First-principles data

crystal & space group & system & functional & median mean free path of heat-carrying phonons [nm] & median velocity of the phonons responsible for heat conduction [km s⁻¹] & τ_median of heat-conducting phonons [ps] \\
\hline
Lu2TiO5 & Pnma, No. 62 & at a temperature of 300 K & r²SCAN & 69 & 2.8 & 23 \\
MnP-type PdSi & Pnma, No. 62 & at a temperature of 300 K & r²SCAN & 37 & 2.7 & 13 \\
La2Mo3O12 & C2/c, No. 15 & at a temperature of 300 K & r²SCAN & 8.8 & 2.1 & 4.0 \\
Mg3Fe2O7 & Cmc2_1, No. 36 & at a temperature of 300 K & r2SCAN+U & 24 & 3.9 & 5.5 \\
CaAl2Se2S2 & Cccm & at 600 K & r²SCAN & 4.2 & 2.5 & 1.7 \\
Cd2OS & Cm, No. 8 & at a temperature of 300 K & r²SCAN & 21 & 1.7 & 14 \\
BeS & P42/mnm & at 300 K & r²SCAN & 99 & 4.3 & 23 \\
hexagonal Ni3In & - & at a temperature of 300 K & r²SCAN & 13 & 2.4 & 4.8 \\